Simulation summary

Compound, Case, Functional, Remark, Result
CHCHCCH* dissociation into C2H2* and CHC* on the Hf/N-terminated HfN(100) surface, -, optB88-vdW//rev-vdW-DF2, not checked against measurements, ΔrE for separately adsorbed species 0.61 eV
"initially bare Al(100), after adsorbing 0.8 I per nm²", 1.27 nm² cell, rev-vdW-DF2//r2SCAN+rVV10, r2SCAN+rVV10 missed its lab check on level shifts, φ 4.50 eV; Δφ vs. the unmodified surface 0.06 eV